Relaxed structures from a DFT study of Ga on Si's site at the Frank partial of vacancy type in Si (Fd-3m)

They can include metastable forms and reference structures, such as a clean host or a free molecule. Learned potentials proposed many of the starting structures, and made any amorphous part.

The defect in the dipole's cell (GaSi615, charge -1), relaxed in r2SCAN:
616
Lattice="21.269 -20.057 -2.2998 19.0102 20.057 1.6686 0 0 15.3992" pbc="T T T"
Si 31.863 -7.05 -0.553
Si 34.037 -6.038 -0.585
Si 34.042 -3.64 -0.601
Si 29.589 -3.119 -0.593
Si 36.282 -2.785 -0.62
Si 23.002 -13.381 -0.361
Si 23.033 -11.028 -0.365
Si 29.718 -10.591 -0.446
Si 25.26 -10.152 -0.393
Si 25.293 -7.792 -0.392
Si 20.737 -7.297 -0.356
Si 27.482 -6.781 -0.43
Si 20.728 -4.991 -0.351
Si 27.51 -4.402 -0.413
Si 22.927 -4.213 -0.358
Si 18.592 -1.137 -0.366
Si 18.443 -17.277 -0.338
Si 20.716 -16.523 -0.346
Si 20.747 -14.172 -0.34
Si 16.188 -13.324 -0.303
Si 16.202 -10.963 -0.294
Si 18.483 -10.342 -0.328
Si 18.499 -8.024 -0.336
Si 14.019 -6.886 -0.293
Si 14.035 -4.552 -0.329
Si 16.34 -4.172 -0.343
Si 22.738 -1.935 -0.297
Si 11.762 -9.722 -0.195
Si 11.73 -7.334 -0.164
Si 24.841 -1.112 -0.228
Si 7.362 -6.058 -0.084
Si 24.807 1.155 -0.14
Si 7.395 -3.639 -0.042
Si 9.664 -2.889 -0.047
Si 2.825 -0.381 0.043
Si 27.074 1.391 0.022
Si 7.317 0.439 0.131
Si 9.551 -0.349 0.241
Si 30.726 0.396 1.064
Si 32.955 -0.401 1.183
Si 30.717 -3.88 1.346
Si 32.896 -2.844 1.314
Si 13.177 -1.37 1.277
Si 39.707 -0.378 1.305
Si 37.461 0.395 1.281
Si 30.722 -6.31 1.367
Si 15.455 -1.14 1.434
Si 30.624 2.896 1.36
Si 32.888 3.651 1.364
Si 32.925 6.068 1.407
Si 26.374 -13.252 1.537
Si 26.401 -10.875 1.526
Si 28.58 -9.873 1.484
Si 28.617 -7.484 1.48
Si 24.126 -7.129 1.54
Si 26.313 -3.839 1.537
Si 15.429 1.126 1.531
Si 28.557 7.342 1.489
Si 28.525 9.73 1.518
Si 21.867 -17.286 1.576
Si 24.124 -16.488 1.569
Si 17.323 -14.126 1.614
Si 24.147 -14.124 1.561
Si 19.6 -13.422 1.589
Si 19.628 -11.083 1.591
Si 21.881 -10.312 1.565
Si 15.111 -10.1 1.639
Si 21.901 -7.979 1.564
Si 15.108 -7.755 1.626
Si 17.397 -7.244 1.593
Si 17.418 -4.946 1.582
Si 24.129 -4.801 1.556
Si 19.636 -4.226 1.578
Si 12.966 -3.659 1.595
Si 19.606 -1.92 1.569
Si 21.748 -1.15 1.632
Si 17.536 1.949 1.606
Si 26.256 4.559 1.648
Si 26.268 6.894 1.614
Si 21.803 10.355 1.65
Si 24.085 10.975 1.616
Si 24.098 13.337 1.625
Si 12.838 -10.655 1.712
Si 26.055 -1.547 1.698
Si 21.698 1.151 1.682
Si 17.359 4.228 1.679
Si 23.95 4.179 1.66
Si 12.776 4.423 1.739
Si 19.56 5.004 1.67
Si 19.55 7.311 1.676
Si 14.994 7.811 1.715
Si 21.79 8.036 1.656
Si 15.024 10.171 1.717
Si 17.253 11.045 1.687
Si 17.282 13.397 1.684
Si 19.538 14.187 1.663
Si 19.567 16.538 1.67
Si 21.841 17.291 1.661
Si 8.416 -7.004 1.824
Si 10.66 -6.375 1.786
Si 10.663 -3.955 1.836
Si 23.842 1.909 1.785
Si 12.804 6.802 1.754
Si 10.57 10.603 1.767
Si 3.98 -3.554 1.911
Si 6.251 -2.804 1.9
Si 27.681 0.137 1.948
Si 4 2.802 1.944
Si 10.695 3.147 1.933
Si 6.235 3.663 1.935
Si 6.245 6.058 1.91
Si 8.423 7.061 1.877
Si 6.2 -0.39 2.029
Si 3.964 0.407 1.98
Si 10.568 0.68 2.223
Ga 29.743 -0.693 2.978
Si 12.604 -0.121 3.144
Si 34.072 0.404 3.147
Si 34.039 -3.636 3.238
Si 36.278 -2.783 3.229
Si 36.312 -0.389 3.192
Si 31.858 -7.045 3.296
Si 34.034 -6.035 3.263
Si 29.566 -3.16 3.268
Si 34.029 2.819 3.276
Si 36.3 3.567 3.262
Si 29.63 3.958 3.339
Si 31.869 7.014 3.349
Si 29.717 -10.59 3.404
Si 27.474 -6.797 3.417
Si 27.509 -4.43 3.433
Si 16.45 -1.903 3.38
Si 29.627 6.378 3.388
Si 18.442 -17.277 3.511
Si 20.715 -16.524 3.504
Si 20.746 -14.174 3.509
Si 23.001 -13.383 3.489
Si 16.191 -13.321 3.548
Si 23.031 -11.031 3.485
Si 18.485 -10.34 3.522
Si 25.258 -10.158 3.456
Si 18.5 -8.022 3.514
Si 25.289 -7.801 3.456
Si 20.738 -7.296 3.494
Si 20.731 -4.989 3.499
Si 14.035 -4.552 3.521
Si 16.34 -4.172 3.507
Si 22.931 -4.213 3.49
Si 18.592 -1.137 3.484
Si 18.54 1.163 3.535
Si 14.22 1.583 3.451
Si 25.181 7.765 3.544
Si 25.176 10.11 3.532
Si 27.449 10.664 3.461
Si 16.204 -10.96 3.556
Si 14.019 -6.886 3.557
Si 22.755 -1.933 3.562
Si 24.863 -1.114 3.633
Si 20.682 1.934 3.597
Si 27.327 3.653 3.569
Si 13.975 3.869 3.639
Si 20.654 4.24 3.591
Si 16.164 4.821 3.614
Si 22.873 4.956 3.584
Si 16.161 7.149 3.631
Si 22.891 7.255 3.577
Si 18.388 7.996 3.606
Si 18.405 10.328 3.606
Si 13.883 10.893 3.647
Si 20.659 11.098 3.58
Si 13.907 13.271 3.637
Si 20.685 13.437 3.583
Si 16.136 14.14 3.612
Si 22.962 14.139 3.558
Si 16.156 16.504 3.605
Si 18.415 17.301 3.597
Si 11.762 -9.722 3.655
Si 11.73 -7.334 3.686
Si 24.848 1.151 3.73
Si 11.669 7.498 3.692
Si 11.704 9.888 3.688
Si 7.362 -6.058 3.765
Si 7.395 -3.639 3.807
Si 9.664 -2.889 3.802
Si 27.13 1.358 3.847
Si 9.563 6.327 3.801
Si 2.825 -0.381 3.893
Si 0.578 0.393 3.869
Si 7.37 2.877 3.863
Si 9.55 3.895 3.851
Si 7.316 0.439 3.98
Si 9.55 -0.349 4.09
Si 30.757 0.389 4.957
Si 13.177 -1.37 5.127
Si 32.976 -0.41 5.07
Si 37.459 0.395 5.129
Si 30.727 -6.324 5.234
Si 30.73 -3.904 5.174
Si 32.903 -2.853 5.162
Si 39.706 -0.378 5.153
Si 30.629 2.905 5.238
Si 32.891 3.66 5.221
Si 28.58 -9.874 5.337
Si 28.616 -7.486 5.33
Si 15.454 -1.139 5.284
Si 32.929 6.074 5.258
Si 28.558 7.343 5.335
Si 21.867 -17.287 5.426
Si 24.125 -16.488 5.419
Si 24.147 -14.124 5.411
Si 19.601 -13.422 5.44
Si 26.374 -13.252 5.388
Si 19.628 -11.083 5.441
Si 26.401 -10.876 5.376
Si 21.881 -10.313 5.415
Si 21.9 -7.98 5.414
Si 17.398 -7.244 5.442
Si 24.126 -7.133 5.39
Si 17.418 -4.946 5.432
Si 24.124 -4.805 5.407
Si 19.636 -4.226 5.427
Si 26.313 -3.86 5.379
Si 12.966 -3.659 5.444
Si 19.604 -1.92 5.419
Si 15.428 1.126 5.381
Si 28.524 9.731 5.368
Si 17.324 -14.125 5.464
Si 15.111 -10.099 5.489
Si 15.108 -7.754 5.476
Si 21.746 -1.149 5.48
Si 21.697 1.151 5.53
Si 17.535 1.949 5.455
Si 17.359 4.228 5.529
Si 23.951 4.181 5.509
Si 26.258 4.553 5.49
Si 19.559 5.005 5.518
Si 26.27 6.89 5.461
Si 19.55 7.312 5.526
Si 21.789 8.036 5.504
Si 21.803 10.355 5.499
Si 17.253 11.045 5.536
Si 24.085 10.975 5.465
Si 24.097 13.338 5.474
Si 17.281 13.397 5.533
Si 19.538 14.187 5.512
Si 19.566 16.538 5.519
Si 21.84 17.291 5.511
Si 12.838 -10.652 5.562
Si 10.66 -6.375 5.636
Si 26.079 -1.57 5.559
Si 23.84 1.911 5.63
Si 12.775 4.424 5.588
Si 12.804 6.802 5.604
Si 14.993 7.811 5.564
Si 15.024 10.171 5.566
Si 10.568 10.607 5.619
Si 8.416 -7.004 5.673
Si 10.663 -3.955 5.685
Si 6.251 -2.804 5.749
Si 8.422 7.062 5.728
Si 3.98 -3.553 5.76
Si 3.964 0.407 5.829
Si 4 2.802 5.794
Si 10.695 3.148 5.782
Si 6.234 3.663 5.785
Si 6.245 6.059 5.76
Si 6.2 -0.39 5.879
Si 27.702 0.132 5.854
Si 10.567 0.681 6.071
Si 29.734 -0.658 6.806
Si 12.603 -0.12 6.993
Si 34.105 0.403 7.004
Si 34.039 -6.042 7.114
Si 34.045 -3.645 7.085
Si 29.599 -3.129 7.089
Si 36.283 -2.787 7.08
Si 36.335 -0.393 7.052
Si 34.037 2.818 7.125
Si 36.306 3.568 7.113
Si 31.866 -7.057 7.152
Si 16.45 -1.902 7.23
Si 29.628 3.975 7.191
Si 29.626 6.39 7.24
Si 31.871 7.017 7.199
Si 23.003 -13.381 7.339
Si 23.033 -11.029 7.335
Si 29.718 -10.592 7.255
Si 25.261 -10.154 7.306
Si 25.293 -7.794 7.307
Si 20.737 -7.297 7.344
Si 27.483 -6.786 7.267
Si 20.729 -4.99 7.349
Si 27.515 -4.407 7.281
Si 22.928 -4.213 7.34
Si 18.591 -1.137 7.334
Si 14.218 1.583 7.3
Si 27.449 10.664 7.31
Si 18.446 -17.277 7.363
Si 20.719 -16.523 7.354
Si 20.748 -14.172 7.36
Si 16.188 -13.326 7.398
Si 16.202 -10.963 7.406
Si 18.483 -10.342 7.372
Si 18.499 -8.024 7.364
Si 14.019 -6.885 7.407
Si 14.035 -4.551 7.371
Si 16.34 -4.172 7.356
Si 22.756 -1.933 7.408
Si 18.54 1.164 7.384
Si 20.682 1.934 7.444
Si 27.324 3.667 7.421
Si 20.653 4.24 7.439
Si 22.872 4.958 7.432
Si 22.89 7.256 7.425
Si 25.181 7.764 7.39
Si 25.176 10.11 7.381
Si 20.659 11.098 7.429
Si 20.685 13.437 7.432
Si 22.962 14.139 7.407
Si 18.415 17.301 7.446
Si 11.762 -9.721 7.505
Si 11.73 -7.333 7.536
Si 24.866 -1.115 7.475
Si 13.974 3.869 7.488
Si 16.163 4.822 7.463
Si 16.16 7.149 7.48
Si 11.669 7.498 7.541
Si 18.387 7.996 7.455
Si 11.704 9.888 7.537
Si 18.405 10.329 7.456
Si 13.883 10.893 7.496
Si 13.907 13.271 7.484
Si 16.136 14.14 7.461
Si 16.156 16.504 7.453
Si 7.362 -6.057 7.615
Si 24.836 1.151 7.575
Si 7.395 -3.639 7.656
Si 9.664 -2.889 7.652
Si 2.825 -0.381 7.742
Si 0.578 0.393 7.718
Si 27.116 1.376 7.722
Si 7.37 2.877 7.713
Si 9.551 3.895 7.701
Si 9.563 6.327 7.651
Si 7.317 0.439 7.829
Si 9.551 -0.349 7.94
Si 30.731 0.356 8.788
Si 32.972 -0.421 8.897
Si 30.733 -3.879 9.025
Si 32.915 -2.86 9.011
Si 13.174 -1.369 8.976
Si 39.716 -0.379 9.008
Si 37.472 0.395 8.986
Si 30.724 -6.312 9.073
Si 15.451 -1.139 9.132
Si 30.621 2.9 9.073
Si 32.891 3.65 9.067
Si 32.924 6.069 9.108
Si 26.375 -13.251 9.237
Si 26.402 -10.874 9.226
Si 28.581 -9.872 9.186
Si 28.617 -7.482 9.18
Si 24.126 -7.132 9.239
Si 26.314 -3.854 9.23
Si 15.425 1.126 9.229
Si 28.556 7.348 9.187
Si 28.524 9.735 9.218
Si 21.87 -17.286 9.276
Si 24.127 -16.487 9.269
Si 17.323 -14.127 9.314
Si 24.148 -14.123 9.261
Si 19.6 -13.423 9.289
Si 19.627 -11.084 9.291
Si 21.881 -10.313 9.265
Si 15.11 -10.1 9.339
Si 21.9 -7.98 9.264
Si 15.108 -7.755 9.326
Si 17.397 -7.244 9.292
Si 17.417 -4.946 9.282
Si 24.125 -4.805 9.255
Si 19.634 -4.227 9.277
Si 12.966 -3.658 9.294
Si 19.606 -1.92 9.267
Si 21.748 -1.149 9.327
Si 17.531 1.95 9.302
Si 26.253 4.561 9.342
Si 26.267 6.896 9.311
Si 21.803 10.357 9.348
Si 24.085 10.975 9.313
Si 24.097 13.338 9.323
Si 12.837 -10.653 9.412
Si 26.068 -1.567 9.41
Si 21.694 1.151 9.378
Si 17.358 4.229 9.378
Si 23.947 4.184 9.358
Si 12.776 4.424 9.439
Si 19.558 5.006 9.367
Si 19.549 7.312 9.374
Si 14.993 7.811 9.414
Si 21.788 8.038 9.353
Si 15.024 10.171 9.415
Si 17.253 11.045 9.386
Si 17.281 13.397 9.382
Si 19.538 14.187 9.362
Si 19.567 16.538 9.368
Si 21.841 17.291 9.361
Si 8.415 -7.002 9.523
Si 10.659 -6.375 9.486
Si 10.663 -3.955 9.535
Si 23.837 1.914 9.477
Si 12.804 6.802 9.454
Si 10.571 10.599 9.474
Si 3.981 -3.554 9.61
Si 6.251 -2.804 9.599
Si 4.001 2.801 9.643
Si 10.695 3.148 9.632
Si 6.235 3.663 9.635
Si 6.245 6.058 9.61
Si 8.423 7.06 9.579
Si 6.202 -0.39 9.728
Si 27.685 0.136 9.713
Si 3.966 0.407 9.678
Si 10.568 0.681 9.922
Si 29.718 -0.665 10.654
Si 12.604 -0.12 10.844
Si 34.087 0.402 10.848
Si 34.048 -3.646 10.941
Si 29.592 -3.132 10.946
Si 36.285 -2.787 10.93
Si 36.326 -0.393 10.895
Si 31.861 -7.044 10.999
Si 34.039 -6.041 10.964
Si 34.035 2.817 10.976
Si 36.305 3.566 10.963
Si 29.624 3.966 11.039
Si 31.869 7.015 11.049
Si 29.718 -10.59 11.105
Si 27.483 -6.785 11.118
Si 27.509 -4.407 11.134
Si 16.447 -1.903 11.077
Si 29.625 6.386 11.086
Si 18.447 -17.278 11.212
Si 20.719 -16.523 11.203
Si 20.748 -14.172 11.209
Si 23.003 -13.381 11.189
Si 16.187 -13.326 11.248
Si 23.033 -11.028 11.185
Si 18.483 -10.343 11.221
Si 25.261 -10.153 11.156
Si 18.499 -8.024 11.214
Si 25.293 -7.793 11.157
Si 20.737 -7.297 11.193
Si 20.729 -4.99 11.198
Si 14.035 -4.552 11.221
Si 16.339 -4.172 11.206
Si 22.929 -4.213 11.19
Si 18.587 -1.137 11.179
Si 18.534 1.164 11.23
Si 14.22 1.583 11.151
Si 25.178 7.768 11.241
Si 25.175 10.112 11.231
Si 27.448 10.666 11.16
Si 16.201 -10.964 11.256
Si 14.019 -6.886 11.256
Si 22.751 -1.933 11.258
Si 24.86 -1.113 11.329
Si 20.674 1.936 11.289
Si 27.319 3.669 11.27
Si 13.975 3.868 11.338
Si 20.651 4.242 11.288
Si 16.164 4.822 11.314
Si 22.869 4.961 11.281
Si 16.16 7.149 11.331
Si 22.888 7.259 11.274
Si 18.388 7.996 11.305
Si 18.405 10.328 11.306
Si 13.885 10.89 11.347
Si 20.66 11.097 11.279
Si 13.91 13.268 11.336
Si 20.685 13.437 11.282
Si 16.138 14.138 11.312
Si 22.963 14.139 11.257
Si 16.159 16.502 11.304
Si 18.418 17.3 11.297
Si 11.761 -9.722 11.355
Si 11.73 -7.334 11.386
Si 24.829 1.153 11.424
Si 11.67 7.495 11.394
Si 11.707 9.884 11.391
Si 7.362 -6.058 11.465
Si 7.395 -3.639 11.507
Si 9.664 -2.889 11.502
Si 9.563 6.326 11.502
Si 2.832 -0.382 11.592
Si 0.588 0.393 11.568
Si 27.107 1.38 11.581
Si 7.37 2.876 11.563
Si 9.551 3.894 11.551
Si 7.316 0.439 11.68
Si 9.551 -0.349 11.79
Si 30.732 0.358 12.632
Si 32.972 -0.421 12.75
Si 13.177 -1.37 12.827
Si 39.717 -0.379 12.85
Si 37.473 0.394 12.827
Si 30.722 -6.307 12.926
Si 30.73 -3.873 12.885
Si 32.914 -2.858 12.863
Si 30.62 2.899 12.923
Si 32.89 3.649 12.918
Si 28.581 -9.87 13.036
Si 28.616 -7.479 13.033
Si 15.455 -1.139 12.983
Si 32.923 6.068 12.958
Si 28.555 7.347 13.035
Si 21.868 -17.286 13.126
Si 24.125 -16.487 13.119
Si 24.147 -14.123 13.111
Si 19.6 -13.423 13.138
Si 26.375 -13.251 13.087
Si 19.627 -11.084 13.141
Si 26.402 -10.873 13.076
Si 21.881 -10.313 13.114
Si 21.9 -7.98 13.114
Si 17.396 -7.245 13.142
Si 24.126 -7.131 13.09
Si 17.417 -4.947 13.131
Si 24.123 -4.804 13.106
Si 19.634 -4.227 13.126
Si 26.312 -3.851 13.084
Si 12.966 -3.659 13.144
Si 19.597 -1.921 13.113
Si 15.429 1.127 13.08
Si 28.523 9.734 13.066
Si 17.324 -14.127 13.164
Si 15.11 -10.1 13.189
Si 15.107 -7.756 13.176
Si 21.737 -1.149 13.174
Si 21.681 1.151 13.222
Si 17.536 1.949 13.155
Si 17.359 4.228 13.228
Si 23.944 4.187 13.206
Si 26.25 4.566 13.193
Si 19.559 5.005 13.219
Si 26.265 6.899 13.16
Si 19.549 7.312 13.226
Si 21.789 8.037 13.205
Si 21.803 10.355 13.199
Si 17.254 11.044 13.236
Si 24.085 10.975 13.165
Si 24.097 13.338 13.174
Si 17.283 13.396 13.233
Si 19.54 14.186 13.212
Si 19.568 16.537 13.219
Si 21.842 17.291 13.211
Si 12.837 -10.654 13.261
Si 10.659 -6.375 13.336
Si 26.065 -1.564 13.261
Si 23.818 1.918 13.319
Si 12.777 4.421 13.289
Si 12.806 6.799 13.305
Si 14.994 7.81 13.264
Si 15.025 10.17 13.266
Si 10.568 10.606 13.32
Si 8.416 -7.004 13.374
Si 10.663 -3.955 13.385
Si 6.251 -2.804 13.449
Si 8.423 7.061 13.428
Si 3.981 -3.554 13.461
Si 3.966 0.407 13.53
Si 4.001 2.802 13.494
Si 10.695 3.146 13.482
Si 6.235 3.663 13.485
Si 6.245 6.059 13.46
Si 6.201 -0.39 13.58
Si 27.68 0.142 13.566
Si 10.568 0.68 13.772
Si 29.718 -0.645 14.507
Si 36.335 -0.392 14.736
Si 12.605 -0.121 14.694
Si 34.103 0.402 14.696
Si 34.036 2.814 14.825
Si 36.304 3.566 14.81
Si 16.451 -1.902 14.929
Si 29.622 3.97 14.888
Si 29.623 6.386 14.934
Si 31.868 7.014 14.899
Si 14.221 1.582 15.001
Si 27.449 10.664 15.011
Si 18.541 1.163 15.084
Si 20.683 1.934 15.147
Si 27.316 3.674 15.117
Si 20.653 4.24 15.14
Si 22.872 4.957 15.136
Si 22.89 7.256 15.126
Si 25.18 7.766 15.094
Si 25.175 10.111 15.082
Si 20.66 11.097 15.13
Si 20.685 13.436 15.133
Si 22.963 14.139 15.108
Si 18.418 17.301 15.146
Si 13.976 3.868 15.189
Si 16.164 4.821 15.164
Si 16.161 7.148 15.181
Si 11.67 7.496 15.241
Si 18.388 7.995 15.156
Si 11.706 9.886 15.237
Si 18.405 10.328 15.157
Si 13.884 10.892 15.197
Si 13.909 13.27 15.187
Si 16.138 14.139 15.161
Si 16.158 16.503 15.155
Si 0.578 0.393 15.419
Si 7.37 2.876 15.413
Si 9.551 3.895 15.4
Si 9.563 6.326 15.351
